Calculated properties

At the PBEsol ΔSCF on r2SCAN+rVV10 geometries level, an F atom (in BF2; bonded to B) of reacted BF3 (split into BF2 (on Hf and O) and F (on Hf)) on clean (001)-oriented monoclinic HfO₂ surface (at a coverage of 0.95/nm²) (remark: its lab check passed, but had no case like this; the surface is metastable, as it has a lower form; other products may be lower) shows a F 1s core ionization energy (relative to the vacuum level of the surface with no adsorbate, calibrated using one experimental peak) of 691.29 eV.
At the r2SCAN ΔSCF on HSE06 geometries level, an added F atom (bonded to 1 In at 2.21 Å and 2 Hf at 2.28 to 2.35 Å; 2.3 Å into the amorphous HfO2 from the interface) at an O vacancy with added F (charge +1; 2.3 Å into the amorphous HfO2 from the interface) in a stack of amorphous HfO2 on amorphous In2O3 (remark: atoms' shifts narrowly missed their lab check; one small model of the interface) shows a F 1s core-level binding energy referenced to the a-In₂O₃ VBM (calibrated against one experimental line) of 683.45 eV.
According to PBEsol ΔSCF on r2SCAN+rVV10 geometries, an F atom (in CF; bonded to C) of reacted CF2 (split into CF (on W) and F (on W)) on pristine tungsten (110) substrate (at a coverage of 0.88/nm²) (remark: its lab check passed, but had no case like this; other products may be lower) has a F 1s core-level binding energy relative to E_F (calibrated against one experimental peak) of 685.22 eV.
At the r2SCAN ΔSCF on r2SCAN+rVV10 geometries level, a surface F atom (bonded to Al; 0.1 Å below the adsorbate-free surface's top heavy atom; one of 6 alike) beside intact adsorbed acetylacetone (enol) on AlN(0001) surface with three F atoms per four surface Al atoms (at a coverage of 1.00/nm²) (remark: its lab check passed, but had no case like this; the slab has an unscreened polarization field; the slab's own field lowers the top's lines by roughly 0.55 eV against the substrate's; a bond of the surface opens) shows a F 1s core ionization energy (relative to the vacuum level of the surface with no adsorbate, calibrated using one experimental peak) of 690.32 eV.
According to r2SCAN ΔSCF on r2SCAN+rVV10 geometries, an F atom (in F5W; bonded to W; F-W 1.88 Å; one of 4 alike) of the adsorbed product of the step S-H* + WF6 → S-WF5* + HF on dimerized Ge(100) (2×1) fully covered by SH/H pairs, one per dimer, with the SH groups in line along one side of the row (at a coverage of 0.78/nm²) (remark: its lab check passed, but had no case like this; the product may have lower forms; less sure, as electrons probably drifted into a level that the hole pulls down) has a F 1s core ionization energy (relative to the vacuum level of the surface with no adsorbate, calibrated using one experimental peak) of 690.09 eV.
According to PBEsol ΔSCF on r2SCAN+rVV10 geometries, an F atom (bonded to 3 Ti of the surface) of reacted MoF6 (split into F4MoO (with O from the slab, on O and Ti) and 2 × F (on Ti)) on pristine (110) facet of rutile-type TiO₂ (at a coverage of 0.87/nm²) (remark: its lab check passed, but had no case like this; other products may be lower) has a F 1s core ionization energy (relative to the vacuum level of the surface with no adsorbate, calibrated using one experimental peak) of 691.22 eV.
At the r2SCAN ΔSCF on r2SCAN+rVV10 geometries level, a surface F atom (bonded to Zr of the adsorbate; 0.7 Å above the adsorbate-free surface's top heavy atom) beside reacted ZrCp(NMe2)3 (split into C9H17FN2Zr (with F from the slab, with no bond to the surface) and C2H6N (on Si)) on α-cristobalite SiO₂(101) surface with 4.9 F atoms per nm² (at a coverage of 0.61/nm²) (remark: its lab check passed, but had no case like this; other products may be lower) shows a F 1s core ionization energy (relative to the vacuum level of the surface with no adsorbate, calibrated using one experimental peak) of 689.80 eV.
According to r2SCAN ΔSCF on r2SCAN+rVV10 geometries, an F atom (in F3S, which has no bond to the surface; bonded to S; F-S 1.58 Å; one of 2 alike) of reacted SF6 (split into F3S (with no bond to the surface), 2 × F (on In) and F (on P)) on bare InP(110) (coverage 0.68 per nm²) (remark: its lab check passed, but had no case like this; other products may be lower; less sure, as electrons probably drifted into a level that the hole pulls down) has a F 1s core ionization energy (relative to the vacuum level of the surface with no adsorbate, calibrated using one experimental peak) of 692.84 eV.
At the PBEsol ΔSCF on r2SCAN+rVV10 geometries level, an F atom (bonded to Mo; one of 6 alike) of intact adsorbed MoF6 on bare GaAs(110) (coverage 0.74 per nm²) (remark: its lab check passed, but had no case like this; less sure, as electrons probably drifted into a level that the hole pulls down) shows a F 1s core ionization energy (relative to the vacuum level of the surface with no adsorbate, calibrated using one experimental peak) of 689.62 eV.
At the r2SCAN ΔSCF on r2SCAN+rVV10 geometries level, an F atom (bonded to Zr of the surface) of the adsorbed product of the step WF5* → WF4* + F* (earlier: WF6 dissociates at its bond to F) on clean (1̄11)-oriented monoclinic ZrO₂ surface (at a coverage of 0.75/nm²) (remark: its lab check passed, but had no case like this; the product may have lower forms) shows a F 1s core ionization energy (relative to the vacuum level of the surface with no adsorbate, calibrated using one experimental peak) of 688.74 eV.
At the PBEsol ΔSCF on r2SCAN+rVV10 geometries level, an F atom (bonded to Hf, and to Co of the surface; one of 2 alike) of intact adsorbed HfF4 on bare Co(0001) (coverage 1.19 per nm²) (remark: its lab check passed, but had no case like this) shows a F 1s core-level binding energy relative to E_F (calibrated against one experimental peak) of 684.14 eV.
At the r2SCAN ΔSCF on r2SCAN+rVV10 geometries level, an F atom (in F5W; bonded to W; F-W 1.83 Å; one of 3 alike) of the adsorbed product of the step WF6 → WF5* + F* on bare wurtzite ZnO(101̄0) surface (at a coverage of 0.75/nm²) (remark: its lab check passed, but had no case like this; the product may have lower forms; less sure, as electrons probably drifted into a level that the hole pulls down) shows a F 1s core ionization energy (relative to the vacuum level of the surface with no adsorbate, calibrated using one experimental peak) of 690.99 eV.
According to RPBE ΔSCF on r2SCAN+rVV10 geometries, an F atom (bonded to Pt of the surface; F-surface Pt 2.03 Å) of reacted ClF3 (split into ClF (on Pt) and 2 × F (on Pt)) on pristine platinum (111) substrate (at a coverage of 0.94/nm²) (remark: its lab check passed, but had no case like this; other products may be lower) has a F 1s core-level binding energy relative to E_F (calibrated against one experimental peak) of 682.02 eV.
According to PBEsol ΔSCF on r2SCAN+rVV10 geometries, an F atom (in a molecule with no bond to the surface; bonded to H; accepting 2 H bonds from O, donating an H bond to O) of intact adsorbed HF on amorphous InGaZnO₄ surface at a coverage of 6.9 OH per nm² (at a coverage of 0.86/nm²) (remark: its lab check passed, but had no case like this; one small patch, and a learned potential made the glass; the surface is metastable, as it has a lower form; at best metastable, as a reacted form is lower; a bond of the surface opens) has a F 1s core ionization energy (relative to the vacuum level of the surface with no adsorbate, calibrated using one experimental peak) of 689.43 eV.
According to r2SCAN ΔSCF on r2SCAN+rVV10 geometries, an F atom (in F5W; bonded to W, and to Ga of the surface; F-W 2.06 Å, F-surface Ga 1.90 Å) of reacted WF6 (split into F5W (on Ga and O) and F (on Ga)) on clean (010) surface of β-Ga₂O₃ (at a coverage of 0.73/nm²) (remark: its lab check passed, but had no case like this; the surface is metastable, as it has a lower form; other products may be lower) has a F 1s core ionization energy (relative to the vacuum level of the surface with no adsorbate, calibrated using one experimental peak) of 691.34 eV.
At the PBEsol ΔSCF on HSE06 geometries level, an added F atom (bonded to 2 Al at 1.75 to 1.96 Å with an angle of 100°; 1.8 Å into the amorphous Al2O3 from the interface) at an O vacancy with added 2 F (charge 0; 0.9 Å into the amorphous Al2O3 from the interface) in a stack of amorphous Al2O3 on amorphous InGaZn4O7 (remark: atoms' shifts narrowly missed their lab check; one small model of the interface) shows a core-level F 1s binding energy (on a scale that puts the mean O 1s line of the amorphous Al2O3 at 531 eV, calibrated to one measured line of each element) of 685.77 eV.
According to HSE06 ΔSCF on r2SCAN+rVV10 geometries, an F atom (bonded to Si of the surface) of reacted SiF4 (split into F3Si (on Ge) and F (on Si)) on bare Si0.5Ge0.5(100), with buckled dimers (p(2×2)) (coverage 0.82 per nm²) (remark: its lab check passed, but had no case like this; one random arrangement of the alloy; other products may be lower) has a F 1s core ionization energy (relative to the vacuum level of the surface with no adsorbate, calibrated using one experimental peak) of 690.25 eV.
At the PBEsol ΔSCF on r2SCAN+rVV10 geometries level, an F atom (bonded to Ti; one of 2 alike) of intact adsorbed TiF4 on Ir(111), with a quarter layer of O in fcc hollows (2×2) (coverage 0.98 per nm²) (remark: its lab check passed, but had no case like this; partly dissociated, with a bond stretched by over 18%; a bond of the surface opens) shows a F 1s core-level binding energy relative to E_F (calibrated against one experimental peak) of 683.09 eV.
At the LAK ΔSCF on r2SCAN geometries level, an added F atom (bonded to 2 Hf at 2.14 Å and 1 Ti at 2.17 Å; 2.0 Å into the amorphous HfO2 from the electrode's outer plane) at F on O's site (2.0 Å into the amorphous HfO2 from the electrode's outer plane) in a stack of amorphous HfO₂ capacitor with TiN(001) electrodes (remark: atoms' shifts narrowly missed their lab check; one small model of the interface; the stack has a lower, rebuilt form; the oxide's binding energies are probably too high) shows a Fermi-level-referenced F 1s binding energy (calibrated with one measured line) of 687.27 eV.
At the HSE06 ΔSCF on r2SCAN+rVV10 geometries level, an F atom (in F5W; bonded to W; one of 2 alike) of the adsorbed product of the step WF6 → WF5* + F* on pristine MgO (100) facet (at a coverage of 0.71/nm²) (remark: its lab check passed, but had no case like this; the product may have lower forms) shows a F 1s core ionization energy (relative to the vacuum level of the surface with no adsorbate, calibrated using one experimental peak) of 688.86 eV.
At the PBEsol ΔSCF on HSE06 geometries level, an added F atom (bonded to 1 Si at 1.62 Å; 0.6 Å into the Si from the interface) at a regular Si-Si bond with added F (charge 0; spin moment 1 μB; 0.9 Å into the Si from the interface) in a stack of Si₄O₅N₂/Si(001) stack (remark: atoms' shifts narrowly missed their lab check; one small model of the interface; the mean of any spin-split line; a bond of the stack has broken) shows a F 1s BE (vs. Si VBM, calibrated to one measured peak) of 685.65 eV.
At the r2SCAN ΔSCF on r2SCAN+rVV10 geometries level, an F atom (bonded to S; F-S 1.60 Å) of intact adsorbed SF4 on bare α-Al2O3(0001) (coverage 0.73 per nm²) (remark: its lab check passed, but had no case like this; partly dissociated, with a bond stretched by over 18%; at best metastable, as a reacted form is lower; less sure, as electrons probably drifted into a level that the hole pulls down) shows a F 1s core ionization energy (relative to the vacuum level of the surface with no adsorbate, calibrated using one experimental peak) of 692.62 eV.